Sr2Pt2Ag (C2/c) by DFT (r2SCAN) → average Bader volume of Sr 19.0 Å^3, average Bader volume of Pt 28.5 Å^3, average Bader volume of Ag 25.1 Å^3
RaHCl3 (P21/c, #14) by r2SCAN+rVV10 → closest H–Cl contact distance 1.39 Å, closest Ra–Cl contact distance 3.10 Å
RaPb2O2Te (P21/m, #11) by r2SCAN+rVV10 → energy separation ΔE to the next valence band 0.00 eV
Fr2TcCl6 (Fm-3m) by r2SCAN+rVV10 → V/N 30.6 Å^3/atom
Zr2Cr4Fe3C3 (C2/c) by DFT (r2SCAN) → D(EF) 0.51 per eV per atom
Tl2VBrCl5 (Imm2, #44) by hybrid DFT (HSE06) → magnitude of the largest V magnetic moment within atomic spheres 0.95 Bohr magnetons
Sr2PtP3 (Fmmm, #69) by DFT (r2SCAN) → average Bader volume of Sr 18.4 Å^3, average Bader volume of Pt 26.3 Å^3, average Bader volume of P 23.7 Å^3
CsCeHg2Br8 (P-1, #2) by r2SCAN+rVV10 → onset of opposite-spin states below the top of the valence band 1.59 eV, absolute difference between majority- and minority-spin CBM energies 0.01 eV
Pb2ReF8 (P-1) by r2SCAN+rVV10 → mean net atomic charge of Pb from Bader analysis 1.63 e, mean net atomic charge of Re from Bader analysis 2.55 e, mean net atomic charge of F from Bader analysis -0.73 e
W5RuPt4 (P4/mmm, #123) by DFT (r2SCAN) → 5d-projected electron count per W site in the occupied bands 4.9, tungsten 5d band centre (filled states only, Fermi level at zero) -3.21 eV, 4d-projected electron count per Ru site in the occupied bands 7.2, ruthenium 4d band centre (filled states only, Fermi level at zero) -3.12 eV, 5d-projected electron count per Pt site in the occupied bands 8.8, platinum 5d band centre (filled states only, Fermi level at zero) -4.62 eV
Ac3WO7 (Cmcm, #63) by hybrid DFT (HSE06) → magnitude of the largest W magnetic moment within atomic spheres 0.44 Bohr magnetons
C14H20O4 (P-1, #2) by r2SCAN+rVV10 → formation enthalpy -0.31 eV per atom
BaAu3GaAl (Cmcm, #63) by DFT (r2SCAN) → colour parameter L* 80, color coordinate a* 1, b* value 1, C*ab 1
CaYRh4 (F-43m, #216) by DFT (r2SCAN) → B0 153 GPa
Mg3TiNi2 (Fd-3m, #227) by DFT (r2SCAN) → elastic modulus c11 149 GPa, elastic modulus c12 55.3 GPa, elastic modulus c44 58.3 GPa
AgPtPuO6 (P-31c, #163) by DFT (r2SCAN) → magnetic moment per atom 0.00 μB per atom